Computed values

ωB97M-V/SMD//B3LYP-D4 run on second transition state in the aqueous cleavage of the Zn-O bond of Zn(OH)(H2O)2-OIn(OH)2(H2O) (a cluster model of an oxide of In, Ga, Zn or Sn, such as IGZO or ITO) by HF, 3 further explicit waters, etchant at 1 mol/L, a path on which the metal first binds the new group; at this point: Zn-O breaks finished: IAO charge on the central Zn atom = 1.58 e, q_IAO(leaving O) = -0.94 e
ωB97M-V/SMD//B3LYP-D4 run on the transition state in the aqueous cleavage of the Zn-O bond of Zn(OH)(H2O)2-OIn(OH)2(H2O) (a cluster model of an oxide of In, Ga, Zn or Sn, such as IGZO or ITO) by water, 3 further explicit waters, in pure water, hydrolysis; at this point: Zn-O breaks finished: IAO charge on the central Zn atom = 1.55 e, q_IAO(leaving O) = -1.00 e
ωB97M-V/SMD//B3LYP-D4 run on transition state in the aqueous cleavage of the Zn-O bond of Zn(OH)(H2O)2-OZn(OH)(H2O)2 (a cluster model of an oxide of In, Ga, Zn or Sn, such as IGZO or ITO) by acid hydrolysis with H3O⁺, 3 further explicit waters, etchant at 1 mol/L, hydrolysis; at this point: Zn-O breaks finished: IAO charge on the central Zn atom = 1.55 e, q_IAO(leaving O) = -1.09 e